Calculated properties

| compound | theory | remark | ΔE of reaction with adsorbates at infinite separation [eV] |
|---|---|---|---|
| the reaction BH3* + Br* → BH2* + HBr* on Mo(111) | RPBE//rev-vdW-DF2 | not checked against measurements | 2.09 |